Calculated properties

According to HSE06, Br substituting for Te (6-fold site) in a sheet of Sb2Te3 (8.33% Br) has a work function of 4.2 eV.